Simulation summary

Q: What does r2SCAN give for cubic Ta3Co4Zn in Im-3m?
A: The volume is 14 Å^3/atom.

Q: What does r²SCANh give for orthorhombic In15IrMo8O48 in Fmm2?
A: The volume is 12 Å^3/atom.

Task: estimate the HSE06 result for triclinic AgMn12Se12At in P1.
Answer: density 4.61 g/cc and formation energy with respect to competing phases 42 meV/atom

Task: estimate the band alignment in G0W0 (on r²SCAN's bands) result for the (100) surface of La2Te2O7 in Fd-3m (remark: a learned potential puts a cut that couldn't be used 0.17 J/m² lower; the crystal distorts in a learned potential).
Answer: IP (G0W0) 4.14 eV and depth of the G0W0 conduction band minimum below the vacuum level at the most stable surface 1.49 eV